DFT results

## TiSc2SiO7 (010) surface (#8), 8.7 Å slab
WC results
remark: doubtful: it includes the strain energy of another functional's geometry
specific surface energy: 1.24 J m⁻²

## Li3LaCSe (P3m1), (11-20) surface, 10.1 Å film
PBE results
specific surface energy: 0.60 J m⁻²